First-principles data

At the rev-vdW-DF2 level, Al(CH3)I adsorbed on θ-CuAl2(101) (Al/Cu-terminated) shows a minimum adsorbate–surface Al–Cu distance of 2.36 Å, a shortest aluminum-aluminum bond from adsorbate to surface of 2.79 Å, a minimum adsorbate–surface I–Al distance of 2.96 Å, an Al-C bond length of the adsorbed species of 1.96 Å, a C-H bond length of the adsorbed species of 1.10 Å and an Al-I bond length of the adsorbed species of 2.67 Å.